| crystal | case | functional | remark | result |
|---|---|---|---|---|
| gaseous Nb(O)H(OiPr)2 | name: hydridodiisopropoxooxoniobium | binary-encounter-Bethe (BEB) theory on Hartree-Fock orbitals with an ωB97M-V threshold | not checked against measurements | peak value of the total electron ionisation cross-section Q$_{ion}$ 23.3 Å²; electron energy at the ionization cross section maximum 84 eV |
| gaseous InMe(NMe2) | name: (dimethylamido)(methyl)indium | binary-encounter-Bethe (BEB) theory on Hartree-Fock orbitals with an ωB97M-V threshold | this method missed its lab check | peak value of the total electron ionisation cross-section Q$_{ion}$ 15.3 Å² |
| gaseous SiF3(NMe2) | name: (dimethylamino)trifluorosilane | binary-encounter-Bethe (BEB) theory on Hartree-Fock orbitals with an ωB97M-V threshold | this method missed its lab check | peak value of the total electron ionisation cross-section Q$_{ion}$ 11.8 Å² |
| gaseous InMe2(NMe2) | name: (dimethylamido)dimethylindium | binary-encounter-Bethe (BEB) theory on Hartree-Fock orbitals with an ωB97M-V threshold | this method missed its lab check | peak value of the total electron ionisation cross-section Q$_{ion}$ 18.3 Å² |
| gaseous Ir(dmae)2 | name: bis(2-dimethylaminoethoxo)iridium | binary-encounter-Bethe (BEB) theory on G0W0 levels//ωB97X-D3(BJ) | not checked against measurements | peak value of the total electron ionisation cross-section Q$_{ion}$ 42.8 Å²; electron energy at the ionization cross section maximum 73 eV |
| gaseous SnCl3(hfac) | name: trichloro(hexafluoroacetylacetonato)tin | binary-encounter-Bethe (BEB) theory on G0W0 levels//ωB97X-D3(BJ) | this method missed its lab check | peak value of the total electron ionisation cross-section Q$_{ion}$ 29.8 Å² |
| gaseous GeMe2I2 | name: diiododimethylgermane | binary-encounter-Bethe (BEB) theory on G0W0 levels//ωB97X-D3(BJ) | this method missed its lab check | peak value of the total electron ionisation cross-section Q$_{ion}$ 21.1 Å² |
| gaseous Al(NEtMe)2 | name: bis(ethylmethylamido)aluminium | binary-encounter-Bethe (BEB) theory on Hartree-Fock orbitals with an ωB97M-V threshold | this method missed its lab check | peak value of the total electron ionisation cross-section Q$_{ion}$ 23.7 Å² |